[hybrid DFT (HSE06)] Cs2ScCl5 (P4/mmm), point defect Zr_{Sc}, site fraction 1/4 (remark: doubtful: it includes the strain energy of another functional's geometry): energy of substitution = 1.95 eV
[DFT-PBEsol] KInBr3 (P-3), point defect Ga_{In} (site 2 of 2), site fraction 1/8: energy of substitution = 0.04 eV